DFT results

trigonal K2TeO3 [P-3], (0001)-plane biaxial strain: -4.5%
functional: PBEsol
lowest optical phonon frequency at Γ (imaginary shown as negative): 75.79 cm-1
average high-frequency dielectric constant: 3.020
directionally averaged long-wavelength refractive index: 1.738
birefringence (n_e − n_o): -0.061

CdI2-type MgBr2 [P-3m1]
functional: PBE+D3(BJ)
lowest optical phonon frequency at Γ (imaginary shown as negative): 93.35 cm-1
average high-frequency dielectric constant: 3.433
directionally averaged long-wavelength refractive index: 1.853

GeSe, 2D slab, biaxially strained in plane by +1.5%
functional: RPBE
remark: doubtful: it relaxed to a cell whose proportions differ from the given one's by over 8%
lowest optical phonon frequency at Γ (imaginary shown as negative): 55.49 cm-1

antifluorite Rb2Te [Fm-3m]
functional: PBE
lowest optical phonon frequency at Γ (imaginary shown as negative): 68.84 cm-1

rhombohedral KAsF6 [R-3]
functional: PBE
lowest optical phonon frequency at Γ (imaginary shown as negative): 48.66 cm-1
average high-frequency dielectric constant: 1.813
directionally averaged long-wavelength refractive index: 1.347
birefringence (n_e − n_o): 0.004

tetragonal BaSnO2Se [P4/mmm]
functional: MACE-MPA-0 (machine-learned potential)
lowest optical phonon frequency at Γ (imaginary shown as negative): -110.6 cm-1

trigonal Sn2GeSe6 [P-31m], (0001)-plane biaxial strain: +1.2%
functional: rev-vdW-DF2
lowest optical phonon frequency at Γ (imaginary shown as negative): 47.94 cm-1

NaZn2Al2 [I4/mmm]
functional: LDA
lowest optical phonon frequency at Γ (imaginary shown as negative): 112.3 cm-1

alpha-Al2O3 [R-3c], P = 10 GPa
functional: rigid-ion Morse (force field)
lowest optical phonon frequency at Γ (imaginary shown as negative): 279.5 cm-1

cubic CsPbF3 [Pm-3m]
functional: WC
lowest optical phonon frequency at Γ (imaginary shown as negative): -61.15 cm-1

rhombohedral GaS [R-3m]
functional: PBE+D3(BJ)
lowest optical phonon frequency at Γ (imaginary shown as negative): 70.48 cm-1

rhombohedral CuBiF4 [R-3m]
functional: SevenNet-0 (machine-learned potential)
lowest optical phonon frequency at Γ (imaginary shown as negative): -74.02 cm-1